Calculated properties

## O adatom on Ir(110)
PBEsol results
distance to the nearest Ir atom (at the easiest hop's saddle): 1.74 Å
height above the clean surface's outermost atom (at the easiest hop's saddle): 1.82 Å
Bader charge (at the easiest hop's saddle): -0.63 e
magnitude of its Hirshfeld spin moment (at the easiest hop's saddle): 0.00 μB